{"compound": "ordered PbSe0.8Te0.2", "space_group": "I4/mmm, tetragonal", "system": "(001) surface plane, 15.4 Å thin film", "method": "HISS", "calculated VBM–CBM gap [eV]": 0.85}
{"compound": "NbIrCuAl", "space_group": "F-43m, cubic", "method": "N12-SX", "calculated VBM–CBM gap [eV]": 0.51}
{"compound": "AgSbS", "space_group": "Pnma, orthorhombic", "method": "HSE12s+SOC", "calculated VBM–CBM gap [eV]": 0.83}
{"compound": "CdHg4SSe4", "space_group": "I-4m2, tetragonal", "method": "HSE", "calculated VBM–CBM gap [eV]": 0.21}
{"compound": "ordered Sb2S0.5Te2.5", "space_group": "C2/m, monoclinic", "system": "two-dimensional structure, 2 layers thick", "method": "HSE06+D3", "calculated VBM–CBM gap [eV]": 0.70}
{"compound": "TaVMo2O11", "space_group": "R3m", "system": "sheet, 1 layer", "method": "HSE06+D3", "calculated VBM–CBM gap [eV]": 2.64}
{"compound": "Y2PdGe", "space_group": "Amm2, orthorhombic", "system": "(010) surface plane, 3.9 Å thin film", "method": "HSE12", "calculated VBM–CBM gap [eV]": 0.31}
{"compound": "LaAgW2O8", "space_group": "I-4, tetragonal", "method": "HSE12s", "calculated VBM–CBM gap [eV]": 4.80}
{"compound": "Sc2Ag2C", "space_group": "R-3m, rhombohedral", "system": "(10-11) surface plane, 11.2 Å thin film", "method": "r2SCAN+rVV10", "calculated VBM–CBM gap [eV]": 0.00}
{"compound": "Mg2Sc6N", "space_group": "Fm-3m, cubic", "system": "(111) surface plane, 5.2 Å thin film", "method": "HISS", "calculated VBM–CBM gap [eV]": 0.00}
{"compound": "ordered Ba0.5Sr0.5Al", "space_group": "Cmcm, orthorhombic", "system": "(110) surface plane, 8.8 Å thin film", "method": "mBEEF", "calculated VBM–CBM gap [eV]": 0.00}
{"compound": "TaW2Mo4", "space_group": "Cm, monoclinic", "system": "(010) surface plane, 4.7 Å thin film", "method": "HSE", "calculated VBM–CBM gap [eV]": 0.00}
{"compound": "Al5P2Sb3", "space_group": "R3m", "system": "(11-20) surface, 6.2 Å film", "method": "HSE", "calculated VBM–CBM gap [eV]": 0.66}
{"compound": "β-RbCO2", "system": "(010) surface plane, 16.9 Å thin film", "method": "r²SCAN", "calculated VBM–CBM gap [eV]": 0.00}
{"compound": "Pd7Cu4In", "space_group": "P-1", "system": "(001) surface, 6.6 Å film", "method": "HSE", "calculated VBM–CBM gap [eV]": 0.00}
{"compound": "Cs2CaCl2I2", "space_group": "I4/mmm", "system": "(100) surface, 13.5 Å film", "method": "GGA-PBEsol", "calculated VBM–CBM gap [eV]": 3.86}
{"compound": "CsK2CdF5", "space_group": "Immm, orthorhombic", "system": "(100) surface plane, 8.7 Å thin film", "method": "r²SCAN", "calculated VBM–CBM gap [eV]": 4.93}
{"compound": "Zr3SnO8", "space_group": "Immm", "method": "evGW0@r2SCAN", "calculated VBM–CBM gap [eV]": 4.52}
{"compound": "Sr2BiI", "space_group": "R-3m", "system": "(11-20) surface, 7.3 Å film", "method": "r²SCAN", "calculated VBM–CBM gap [eV]": 0.65}
{"compound": "Ni2AgAl3", "space_group": "P4/mmm, tetragonal", "system": "(110) surface plane, 4.1 Å thin film", "method": "DFT-LDA", "calculated VBM–CBM gap [eV]": 0.00}
{"compound": "Ca2GeP2", "space_group": "Cmc21, orthorhombic", "method": "HSE", "calculated VBM–CBM gap [eV]": 0.64}
{"compound": "Cu2GeTe3", "system": "(010) slab, thickness ≈ 13 Å", "method": "HSE", "calculated VBM–CBM gap [eV]": 0.00}
{"compound": "Ru3Rh3Co2", "space_group": "R-3m", "system": "(11-20) surface, 5.3 Å film", "method": "GGA-PBEsol", "calculated VBM–CBM gap [eV]": 0.00}
{"compound": "VNbO4", "space_group": "Pbcn, orthorhombic", "system": "(010) surface plane, 17.2 Å thin film", "method": "HSE", "remark": "doubtful: the cells may differ in a second way, such as a distortion that only some of them made, so their differences needn't come from the stated change", "calculated VBM–CBM gap [eV]": 1.60}